With r2SCAN, we obtain for hexagonal ScAgO2 in P63/mmc, #194 an effective mass of electrons of 0.63 m₀. Calculations on monoclinic Bi3PdCa3 in C2/m, #12 with HSE06 yield a computed E_g of 0.00 eV. With r2SCAN+rVV10 shifted to the HSE06 gap, we obtain for trigonal SnInKCl6 in P312, #149 a lowest photon energy with direct absorption coefficient α_dir ≥ 1 μm⁻¹ of 4.03 eV, a computed excess of the optical onset over the energy gap of 0.38 eV, a lowest photon energy with direct absorption coefficient α_dir ≥ 10 μm⁻¹ of 4.83 eV, an optical absorption coefficient for vertical transitions at a wavelength of 589 nm of 0.00 per μm and an ideal solar cell efficiency for a 0.5 μm thick absorber with direct absorption only of 0.0 %. Calculations on the 193Ir Mössbauer spectrum of Cr3CoIr4 in I4/mmm with r2SCAN yield an isomer shift at Ir nuclei with respect to a metallic Ir absorber of 1.08 mm/s. Calculations on trigonal HfY2As3 in P-3m1, #164 with r2SCAN yield a Fermi-level density of states g(E_F) in the presence of SOC of 0.25 per eV per atom. With r2SCAN+U, we obtain for SrAcVO4 in I4mm a mean Bader effective charge Q_B of Sr of 1.58 e, a mean Bader effective charge Q_B of Ac of 2.21 e, a mean Bader effective charge Q_B of V of 1.91 e and a mean Bader effective charge Q_B of O of -1.43 e. With r2SCAN, we obtain for cubic InNiSb in F-43m, #216 a shear modulus μ of 37.7 GPa, a Young modulus of 99.7 GPa, a ν of 0.32, a ρ of 8.15 g cm⁻³, an inverse volume compressibility of 93.8 GPa and a universal anisotropy index A^U of 0.12. Calculations on rhombohedral SnMgNa2Br6 in R3, #146 with r2SCAN+rVV10 yield a m_h (∥ ab) of 6.4 m₀ and a c-axis hole mass m_h,c of 4.0 m₀.